DFT results

According to PBEsol on r²SCAN geometries, an additional yttrium atom in the amorphous Zr$_2$Al$_2$O$_7$ matrix (charge state +3, E$_F$ at midgap, averaged over the lowest-energy site of each cell) (remark: not checked against measurements; a learned potential made the glass) has a solution energy referenced to bulk Y of -4.45 eV and an incorporation energy relative to an isolated Y atom of -9.07 eV.

At the PBE0-D3(BJ) on r²SCAN+rVV10 geometries level, one N2 molecule in amorphous TiSi2O6 (at one cell's lowest site, centred 2.55 Å from the nearest atom of the undisturbed glass, closest contact N to Ti 2.40 Å) (remark: not checked against measurements; a learned potential made the glass) shows a solution energy (relative to the free gas, negative if bound) of -0.11 eV.

At the PBEsol on rescaled r²SCAN geometries level, Ar bound to the Mo vacancy in AlMo$_3$ [Pm-3n, cubic] (Ar in V_Mo (6 Mo, 4 Al nearby), solution energy with vacancy formation, μ_Ar = Ar gas, μ_Mo = elemental Mo) (remark: not checked against measurements) shows a solution energy without ZPE correction of 8.81 eV and a ZPE-corrected solution energy (ZPE from r2SCAN) of 8.85 eV.

According to DFT (r2SCAN), tungsten-site cadmium in tungsten carbide [P-6m2, hexagonal] (chemical potentials bounded by the elemental phases or spontaneous vacancy formation, competing compounds not considered) (remark: not checked against measurements) has a solution energy of Cd under W-rich conditions, relative to bulk Cd of 6.15 eV and a solution energy of Cd under C-rich conditions, relative to bulk Cd of 5.69 eV.